DFT results

DFT (r2SCAN) gives Cu2Al2SeS3 in C2 (calculated at 600 K) a lattice component of thermal conductivity (κ_l) of 2.7 W/mK, an isotopically pure κ_ph of 2.7 W/mK, a phonon thermal conductivity κ_ph in grains of size 100 nm of 1.5 W/mK, a lattice thermal diffusivity (D_lat) of 1.3 mm²/s, a C_V/V of 2.09 MJ/(m³ K) and a heat-capacity-weighted anharmonic linewidth (% of frequency) of 5.7.
r²SCAN+rVV10 predicts that IrS4 in P21/c (calculated at 300 K) (remark: metallic, and in good metals electrons carry most of the heat; the lattice part leaves out scattering by electrons, so may be too high) has a phonon thermal conductivity along the a axis of 6.2 W/mK, a κ_ph ∥ b of 18 W/mK and a lattice thermal conductivity along the c axis of 21 W/mK.
r²SCAN+rVV10 gives defect chalcopyrite cadmium indium telluride (calculated at 600 K) a phonon thermal conductivity along the a axis of 1.2 W/mK, a κ_ph ∥ b of 1.2 W/mK and a lattice thermal conductivity along the c axis of 1.3 W/mK.
DFT (r2SCAN) gives BiScTeO6 in P-31c (calculated at 300 K) a phonon thermal conductivity along the a axis of 3.7 W/mK, a κ_ph ∥ b of 3.7 W/mK and a lattice thermal conductivity along the c axis of 3.3 W/mK.
DFT (r2SCAN) predicts that lanthanum orthoantimonate (LaSbO4) in C2/c (calculated at 600 K) has a phonon thermal conductivity along the a axis of 4.3 W/mK, a κ_ph ∥ b of 3.1 W/mK and a lattice thermal conductivity along the c axis of 4.3 W/mK.
DFT (r2SCAN) predicts that Ba3Sc2TeO9 in P63mc (calculated at 600 K) has a lattice component of thermal conductivity (κ_l) of 1.4 W/mK, an isotopically pure κ_ph of 1.4 W/mK, a phonon thermal conductivity κ_ph in grains of size 100 nm of 1.3 W/mK, a lattice thermal diffusivity (D_lat) of 0.53 mm²/s, a C_V/V of 2.66 MJ/(m³ K) and a heat-capacity-weighted anharmonic linewidth (% of frequency) of 7.1.
DFT (r2SCAN) predicts that FeB-type manganese monoboride (calculated at 600 K) (remark: metallic, and in good metals electrons carry most of the heat; by PBEsol, their part is 29 W/(m K) at 300 K; the lattice part leaves out scattering by electrons, so may be too high) has a phonon thermal conductivity along the a axis of 25 W/mK, a κ_ph ∥ b of 36 W/mK and a lattice thermal conductivity along the c axis of 30 W/mK.
r²SCAN+rVV10 gives ScPSe2S2 in P-1 (calculated at 300 K) a lattice component of thermal conductivity (κ_l) of 2.2 W/mK, an isotopically pure κ_ph of 2.2 W/mK, a phonon thermal conductivity κ_ph in grains of size 100 nm of 1.6 W/mK, a lattice thermal diffusivity (D_lat) of 1.4 mm²/s, a C_V/V of 1.53 MJ/(m³ K) and a heat-capacity-weighted anharmonic linewidth (% of frequency) of 2.0.
r²SCAN+U gives Ba5Sm8Mn4O21 in I4/m (calculated at 600 K) a lattice component of thermal conductivity (κ_l) of 1.4 W/mK, an isotopically pure κ_ph of 1.4 W/mK, a phonon thermal conductivity κ_ph in grains of size 100 nm of 1.3 W/mK, a lattice thermal diffusivity (D_lat) of 0.53 mm²/s, a C_V/V of 2.60 MJ/(m³ K) and a heat-capacity-weighted anharmonic linewidth (% of frequency) of 7.8.
r²SCAN+rVV10 predicts that CuHg2AlSe4 in I-4 (at 300 K) has a phonon thermal conductivity along the a axis of 0.71 W/mK, a κ_ph ∥ b of 0.71 W/mK and a lattice thermal conductivity along the c axis of 0.71 W/mK.
DFT (r2SCAN) gives Ba3Ge6O12N2 in P-3 (calculated at 300 K) a phonon thermal conductivity along the a axis of 2.0 W/mK, a κ_ph ∥ b of 2.0 W/mK and a lattice thermal conductivity along the c axis of 1.2 W/mK.
r²SCAN+U gives SrMgNi(PO4)2 in P-1 (calculated at 300 K) a phonon thermal conductivity along the a axis of 3.2 W/mK, a κ_ph ∥ b of 2.3 W/mK and a lattice thermal conductivity along the c axis of 2.4 W/mK.
DFT (r2SCAN) gives fergusonite erbium orthotantalate in C2/c (calculated at 600 K) a lattice component of thermal conductivity (κ_l) of 3.2 W/mK, an isotopically pure κ_ph of 3.2 W/mK, a phonon thermal conductivity κ_ph in grains of size 100 nm of 2.7 W/mK, a lattice thermal diffusivity (D_lat) of 1.0 mm²/s, a C_V/V of 3.19 MJ/(m³ K) and a heat-capacity-weighted anharmonic linewidth (% of frequency) of 4.7.
DFT (r2SCAN) gives Ba3Fe2O5Te in P4/mmm (calculated at 300 K) a phonon thermal conductivity along the a axis of 3.0 W/mK, a κ_ph ∥ b of 3.0 W/mK and a lattice thermal conductivity along the c axis of 1.9 W/mK.
r²SCAN+rVV10 gives NiBSe3 in C2/m (calculated at 600 K) a phonon thermal conductivity along the a axis of 25 W/mK, a κ_ph ∥ b of 22 W/mK and a lattice thermal conductivity along the c axis of 3.4 W/mK.
DFT (r2SCAN) predicts that perovskite SmRhO3 (calculated at 300 K) has a lattice component of thermal conductivity (κ_l) of 7.4 W/mK, an isotopically pure κ_ph of 7.5 W/mK, a phonon thermal conductivity κ_ph in grains of size 100 nm of 5.1 W/mK, a lattice thermal diffusivity (D_lat) of 2.7 mm²/s, a C_V/V of 2.74 MJ/(m³ K) and a heat-capacity-weighted anharmonic linewidth (% of frequency) of 1.7.